Calculated properties

LDA predicts that Mg3Ag5 [Cmmm] has a density of 7.67 g/cm³ and a states at Fermi level of 0.30 per eV per atom.

r2SCAN predicts that PbPa2O6 [P-31m, no. 162] has a density of 8.23 g/cm³, an energy above competing phases of 134 meV/atom and a cohesive energy of 6.77 eV/atom.

r2SCAN+rVV10 gives Cu2HgTeI2 [Cmc2_1, no. 36] a density of 6.65 g/cm³, an energy above competing phases of 34 meV/atom and a cohesive energy of 2.58 eV/atom.

r2SCAN gives ThNpO4 [Fd-3m, no. 227] a density of 10.53 g/cm³, an energy above competing phases of 14 meV/atom and a cohesive energy of 7.54 eV/atom.

r2SCAN gives ScPt6Bi2 [I4mm] a density of 15.58 g/cm³, an energy above competing phases of 54 meV/atom, a cohesive energy of 5.32 eV/atom and a states at Fermi level of 0.40 per eV per atom.

r2SCAN predicts that Sr3Si2O7 [P2_1/c, no. 14] has a density of 3.90 g/cm³, an energy above competing phases of 7 meV/atom and a cohesive energy of 6.16 eV/atom.

r2SCAN predicts that SrCu2Ge2 [I4/mmm, no. 139] has a density of 6.49 g/cm³, an energy above competing phases of -15 meV/atom, a cohesive energy of 3.87 eV/atom and a states at Fermi level of 0.31 per eV per atom.

r2SCAN predicts that Mg4As2Te [I-4m2, no. 119] has a density of 3.34 g/cm³, an energy above competing phases of 56 meV/atom and a cohesive energy of 2.94 eV/atom.

r2SCAN+rVV10 predicts that AgZnGaTe3 [Cm, no. 8] has a density of 5.87 g/cm³, an energy above competing phases of 17 meV/atom and a cohesive energy of 2.93 eV/atom.

r2SCAN predicts that Ca8Mn15BeP16 [P1, no. 1] has a density of 3.56 g/cm³, an energy above competing phases of 7 meV/atom and a cohesive energy of 4.05 eV/atom.

r2SCAN gives Cs5Cd4As2Te2I3 [P4/mmm] a density of 5.05 g/cm³, an energy above competing phases of -5 meV/atom and a cohesive energy of 2.44 eV/atom.

r2SCAN gives Ni9OsPt2 [C2/m, no. 12] a density of 13.10 g/cm³, a cohesive energy of 5.12 eV/atom and a states at Fermi level of 1.121 per eV per atom.